| compound | symmetry | system | functional | remark | result |
|---|---|---|---|---|---|
| Zr2CuP | Amm2 | Pd substituting for Cu, 1 in 7 | HSE | - | density of states within about 0.4 eV of the Fermi level 0.457 states/eV per atom |
| Mg₃Gd | Fm3̄m | (110) surface, 7.7 Å film | HSE | not the ground state | work function 3.64 eV |
| CeSbTe | - | (001) film, about 9 Å thick, with S for the outermost Te | GGA-PBEsol | - | work function 4.10 eV |
| Na₂PtI₆ | R3̄ | sheet, 1 layer | DFT-LDA | - | electron affinity 5.13 eV |
| ScCo₂BSi | I4mm | (100) surface, 3.6 Å film | r²SCAN | - | mean distance to the nearest neighbour 2.106 Å; distance between the film's outermost nuclei 2.542 Å; shortest distance between two atoms 1.948 Å |
| cabriite (Pd₂CuSn) | - | neutral Hᵢ defect, 32-atom cell | HSE | - | density of states within about 0.4 eV of the Fermi level 0.359 states/eV per atom |
| PtAgCu3 | I4mm | neutral Pt-on-Cu antisite (next to 9 Cu and 4 Pt), 25-atom cell | GGA-PBEsol | - | density of states within about 0.4 eV of the Fermi level 0.458 states/eV per atom |
| Cs₂OsCl₆ | Fm3̄m | (110) surface, 10.8 Å film | MACE-MPA-0 (machine-learned potential) | - | surface energy 0.11 J/m² |
| In6P4AsSb | C2 | neutral In interstitial, 36-atom cell | r²SCAN | - | largest shift of a host atom 0.308 Å |
| BeSe | P3̄m1 | - | SOGGA11 | - | mean electron mass 0.44 electron masses |
| YbB₁₂ | Fm3̄m | - | MACE-MPA-0 (machine-learned potential) | - | energy of formation -0.19 eV per atom |
| PtCu₂ | P3̄m1 | (101̄0) surface, 9.2 Å film | HSE | - | computed band gap 0.00 eV |
| LaRuIrP₂ | P4/nmm | (100) surface, 6.3 Å film | GGA-PBEsol | - | surface energy 1.68 J/m² |
| Rb₂P₂MnS₆ | P2₁/c | (010) surface, 18.3 Å film | GAM | doubtful: it includes the strain energy of another functional's geometry | surface energy 0.14 J/m² |
| ThZrTiO₆ | Cm | - | r²SCAN | - | density 6.235 g/cm³; mean distance to the nearest neighbour 1.999 Å; lattice constant a 10.28 Å; lattice constant b 3.899 Å; lattice constant c 7.147 Å; β of the conventional cell 119.7 ° |
| Y₅HfP₆ | C2/m | (010) surface, 17.6 Å film | GGA-PBEsol | - | work function 3.38 eV |